Computed values

r2SCAN gives Mg2AlSi2N5 [#8] (no spin) a formation energy from the elements of -1.39 eV per atom.

PBE gives K2NaMoF6 [#225] a mass per unit volume of 3.20 g cm⁻³, an E_hull (compound itself excluded from the hull) of 6 meV atom⁻¹ and a cohesive energy per atom of 4.24 eV per atom. Measurements on it find a density of 3.2 g/cm³ (elpasolite, powder).